- Na2KBN2 [I4/mmm]: DFT (r2SCAN) mean atomic volume 15.1 Å³/atom
- BiOSe [I4/mmm]: HSE06 with spin–orbit coupling intrinsic a-axis conductivity normalised by the relaxation time τ at 600 K 0.0065 ×10¹⁸ per Ω m s, intrinsic a-axis conductivity normalised by the relaxation time τ at 900 K 0.19 ×10¹⁸ per Ω m s, σc/τ (undoped, 600 K) 0.0016 ×10¹⁸ per Ω m s, σc/τ (undoped, 900 K) 0.054 ×10¹⁸ per Ω m s
- CaMgZnF6 [P-31c], at 300 K: DFT (r2SCAN) frequency below which phonons contribute 50% of κL in 100 nm grains 77 cm^-1, frequency below which phonons contribute 90% of κL in 100 nm grains 222 cm^-1
- Sr6Co5O15 [C2], at 600 K: r2SCAN+U lattice thermal conductivity 1.8 W/(m·K), lattice thermal conductivity without isotope scattering 1.8 W/(m·K), polycrystalline lattice thermal conductivity (100 nm grain size) 1.7 W/(m·K), lattice thermal diffusivity αL 0.58 mm²/s, isochoric heat capacity per unit volume 3.08 MJ/(m³ K), heat-capacity-weighted relative anharmonic linewidth (% of phonon frequency) 6.2
- 24R-SiC [R3m]: DFT (r2SCAN) static dielectric constant κ 9.9 [experiment: SiC (phase not stated): static permittivity = 9.7 (298 K)]
- Ag2Pd3Ba [P6/mmm]: DFT (r2SCAN) Drude plasma frequency 3.7 eV, ⟨v_F²⟩^(1/2) 0.58 ×10⁶ m/s, Allen–Dynes logarithmically averaged phonon energy 7.9 meV, α²F(ω)/ω-weighted RMS phonon energy 9.8 meV, λ⟨(ħω)²⟩ 20 meV², energy below which phonons contribute 50% of the EPC constant λ 7.6 meV
- SnBeCu2Te4 [I-4], conduction-band electrons: r2SCAN with spin–orbit coupling (remark: The undoped crystal's own electrons and holes change the coefficient by 10 μV/K or more up to 10¹⁸ per cm³ at 300 K, up to 10¹⁹ at 600 K and up to 10²⁰ at 900 K, and the second set's often at heavier doping and lower temperature too. Those values hang on the gap, and on giving electrons and holes the same relaxation time. r2SCAN usually makes a gap too narrow. HSE06 gives these bands a gap of 0.57 eV) S (600 K, doping 1e+18 cm⁻³) -66 μV K⁻¹, S (600 K, doping 1e+19 cm⁻³) -155 μV K⁻¹, S (600 K, doping 1e+20 cm⁻³) -148 μV K⁻¹, S (600 K, doping 1e+21 cm⁻³) -58 μV K⁻¹
- β-technetium trichloride: r2SCAN+rVV10 one-dimensional r.m.s. amplitude of vibration of technetium atoms at 298 K 0.095 angstrom, one-dimensional r.m.s. amplitude of vibration of chlorine atoms at 298 K 0.116 angstrom
- Pt4BaAs6 [C2/c]: DFT (r2SCAN) one-dimensional r.m.s. amplitude of vibration of barium atoms at 298 K 0.095 angstrom, one-dimensional r.m.s. amplitude of vibration of platinum atoms at 298 K 0.065 angstrom, one-dimensional r.m.s. amplitude of vibration of arsenic atoms at 298 K 0.066 angstrom
- Bi2SnMg [I-42d]: r2SCAN+rVV10 centroid of the phonon DOS 120 cm^-1, Debye temp. (from avg. phonon frequency) 230 K, largest phonon DOS gap 64 cm^-1, zero-point energy correction 22.3 meV/atom, cV(298 K) 0.171 J g⁻¹ K⁻¹
- PtSi2 [Pnnm]: PBEsol with spin–orbit coupling ΔSC 0.033 meV, London penetration depth λL 60 nm, coherence length in the superconducting state 2300 nm, electronic specific heat coefficient γ including electron-phonon enhancement 3.4 mJ/(K² mol of formula units), N_↑(EF) + N_↓(EF) 0.35 per eV per atom, Drude plasma frequency 3.9 eV
- SrBa3N2F2 [Cm]: DFT (r2SCAN) elastic stiffness C44 29.8 GPa, elastic stiffness C55 16.5 GPa, elastic stiffness C66 23.9 GPa, elastic stiffness C15 1.4 GPa, elastic stiffness C25 -1.6 GPa, elastic stiffness C35 -6.7 GPa